SnSrO3 (space group P4/mbm), ε_biax = -0.75% in the (001) plane; PBE; electron effective mass 0.27 electron masses
ZrV6Sb6 (space group P6/mmm); PBE; volume 18.2 Å³ per atom
CuSbOSe (space group R3m); SevenNet-0 (machine-learned potential); lowest optical phonon at the zone centre (negative if imaginary) 33.59 cm⁻¹
ordered Si0.5Ge0.5 (space group P-6m2), at a pressure of 1.5 GPa; PBE; lattice constant a 3.926 Å; lattice constant c 12.98 Å; density 3.861 g/cm³; mean distance to the nearest neighbour 2.407 Å; shortest distance from Si to its first shell of neighbours 2.379 Å; longest distance from Si to its first shell of neighbours 2.426 Å
Ti2PdZn (space group P4/mmm); PBE; formation energy -0.33 eV per atom
Sn2MoSe6 (space group C2/m); LDA (remark: doubtful: it includes the strain energy of another functional's geometry); formation energy -0.30 eV per atom
Cu2CaSr2Bi2O8 (space group I4/mmm), at a pressure of 3 GPa; optB88-vdW; density of states within about 0.4 eV of the Fermi level 0.163 states/eV per atom
Nb2Mo4Co7 (space group R3m); r2SCAN; magnetic moment 0.91 μB per atom